First-principles data

Within DFT (PBEsol), Li2CS2O [Cc, #9] is found to have a mixing energy relative to Li2CO3 and Li2CS3 in the C2/c structure of 38.06 meV atom⁻¹.